Within HSE06 hybrid DFT, a (100) slab of NbIr$_2$Cu in I4/mmm, #139 (5.9 Å film) is found to have a density of states within about 0.2 eV of the Fermi level of 0.675 states/eV per atom.